Simulation summary

When B on Si's site next to C on N's site in Si2N2O [Cmc21] (charge -1, spin 1/2, about C1 symmetry, nucleus: Si with 1 O at 1.64 Å, 2 N at 1.73 to 1.74 Å and 1 C at 1.81 Å, 1.81 Å from the atom with the most spin) is calculated with r2SCAN on HSE06 geometries, the ∫(ρ↑ − ρ↓) dV over the atom's Voronoi cell is 0.021 electrons.
We ran DFT (r2SCAN) on amorphous indium gallium oxide (2:1 In:Ga) with one O replaced by F (charge state +1, F⁻ ion bound to Ga (2.14 Å), In (2.17 Å) and In (2.19 Å)) (remark: a learned potential made the glass) and found that its harmonic frequency of the defect's highest localized mode with the host clamped is 386 cm⁻¹ and its Bader partial charge on that fluorine is -0.81 e.
We ran PBEsol on rescaled r2SCAN geometries on an added sulfur atom in amorphous Ti37Al27C36 (in one cell, at the highest saddle of the easiest endless path, with nearby atoms Al 2.24, Al 2.25, Al 2.35, Ti 3.14, Ti 3.14, Ti 3.28 Å away, without zero-point energy) (remark: not checked against measurements; a cell of the glass isn't fully settled; the settled glass's own saddles weren't calculated, which makes the barrier unsure; for H in metallic glasses such barriers are mostly above the measured ones; a learned potential made the glass) and found that its overall activation barrier per atom for permeation from triplet S2 in the gas phase is -0.57 eV.
When a 4 ML MoSe2 film with an AbA-CaC-AbA-BcB stacking pattern (sites labeled bottom to top, uppercase for anions and lowercase for cations) is calculated with rev-vdW-DF2 (remark: not checked against measurements; sensitive to the choice of valence shells), the interlayer adhesion energy per interface is 22.60 meV/Å².
When the band of the Si-O stretch of OH bonded to Si (mixed with the motion of the slab's own bonds; the higher in wavenumber of 2 such; one mode per cell) at the reacting site before the step O-HfCl3* + H2O2 → O-HfCl2(OOH)* + HCl (earlier: HfCl4 binds at O-H and loses Cl as HCl) on (101) surface of α-cristobalite SiO2 with 4.9 Q³ silanols/nm² (1.6 nm² supercell) is calculated with r2SCAN+rVV10 (remark: not checked against measurements), the I_IR per cell (E ⊥ surface) is 5.1 km/mol.
When a C atom (in C2H5Zn; bonded to 3 H and C) of the adsorbed product of the step ZnEt2 → ZnEt* + Et* on TiO2(110) (rutile, clean surface) (θ = 0.87 nm⁻²) is calculated with r2SCAN+rVV10 (remark: the product may have lower forms), the minimum C–H bond length is 1.09 Å, the largest bonded C–H distance is 1.10 Å, the bonded C–C distance is 1.53 Å and the height h above the top non-H atom of the adsorbate-free slab is 1.9 Å.
When the complex formed by magnesium substituting for aluminum and magnesium substituting for aluminum (MgAl–MgAl) in wurtzite AlN [#186] (charge -1, spin 1/2, about Cs symmetry, nucleus: N with 3 Al at 1.84 to 1.87 Å and 1 Mg at 2.01 Å, 3.23 Å from the atom with the most spin, mean of 2 alike) is calculated with hybrid DFT (HSE06), the p contribution to the site's PAW-sphere spin magnetisation is 0.028 electrons.
When osmium substituting for silicon (OsSi) in 4H-SiC [#186] (4H polytype, charge +1, spin 1/2, on the quasi-cubic site of Si, about Cs symmetry, nucleus: Si with 4 C at 1.88 to 1.90 Å, 3.15 Å from the atom with the most spin) is calculated with hybrid DFT (HSE06) (remark: the isotropic part lacks core polarization), the ²⁹Si isotropic hyperfine coupling constant is 3.06 MHz and the ²⁹Si anisotropic hyperfine parameter b (with A∥ = a + 2b) is -0.36 MHz.
When the ligand exchange [WO2(C2HO4)(C2O4)(OH)]²⁻ + C2H2O4 → [WO(C2O4)3]²⁻ + 2 H2O in water (ligand, in any protonation state: oxalate) is calculated with r2SCAN-D4/SMD//B3LYP-D4 with no outer waters (remark: not checked against measurements, and ωB97M-V/SMD's mean absolute error on binding constants is 9.3 log units), the common logarithm of the reaction equilibrium constant at 25 °C is 1.9.
When the reaction Cu(hfac)(cod)* → Cu(cyclo[CCH2CH2CHCHCH2CH2CH])(hfac)* + H* on Al-terminated θ-CuAl2(001) precovered with 15.9 Al per nm² (1.83 nm² cell, cod: 1,5-cyclooctadiene, hfac: hexafluoroacetylacetonate) is calculated with harmonic transition-state theory on rev-vdW-DF2 (remark: this method missed its lab check on clean surfaces' barriers; the surface itself rearranges; may be too fast, as any rise to the separated fragments isn't counted), the log10(k_1/s⁻¹), forward step, T = 200 °C is -2.6, the log10(k_1/s⁻¹), forward step, T = 300 °C is 0.0, the log10(k_1/s⁻¹), forward step, T = 400 °C is 1.9 and the log₁₀ of the surface reaction probability per collision from the gas phase at 300 °C is 0.0.
We ran DFT (r2SCAN) on an In atom (with a share of the trapped electrons; neighbours O at 2.18, 2.24, 2.30 and 2.30 Å; nearest metal Zn at 3.05 Å; 1.75 Å from the defect) at an O vacancy (charge 0; the missing O was bonded to 2 In and 1 Zn; nearest metals In at 1.7 Å, In at 2.2 Å, Zn at 2.4 Å, In at 3.0 Å and In at 3.1 Å) in amorphous In-Ga-Zn oxide (In:Ga:Zn = 2:1:3) (remark: not checked against measurements; a learned potential made the glass; with the core hole its sign may differ) and found that its initial-state ΔBE(In 1s) vs. the In mean in the defect-free film is 0.40 eV and its change in the atom's initial-state In 1s binding energy on introducing the defect is 0.30 eV.
When a surface Hf atom (bonded to 6 O, and to F of the adsorbate; 4.0 Å below the adsorbate-free surface's top heavy atom) beside reacted ClF3 (split into ClF2 (on Hf) and F (on Hf)) on amorphous HfO2 with 6.7 F per nm² (coverage 0.84 per nm²) is calculated with HSE06 ΔSCF on r2SCAN+rVV10 geometries (remark: its lab check passed, but had no case like this; one small patch, and a learned potential made the glass; the surface is metastable, as it has a lower form; other products may be lower; less sure for a transition metal in a compound), the Hf 4f7/2 chemical shift referenced to the substrate's own Hf 4f7/2 line is 0.00 eV.